First-principles data

Crystal, Space group, Functional, Result
NbTa2VC4, P4/mmm, DFT-PBE, average DOS within approximately ±0.2 eV of the Fermi level 0.460 states/eV per atom
fluorite-type PtAl2, Fm-3m, DFT-PBE, average DOS within approximately ±0.2 eV of the Fermi level 0.392 states/eV per atom; mean Fermi speed 9.926 10⁵ m/s
polar LiOsO₃, -, DFT (LDA), average DOS within approximately ±0.2 eV of the Fermi level 0.546 states/eV per atom
Li₂AgPb, F-43m, WC, average DOS within approximately ±0.2 eV of the Fermi level 0.265 states/eV per atom; mean Fermi speed 10.20 10⁵ m/s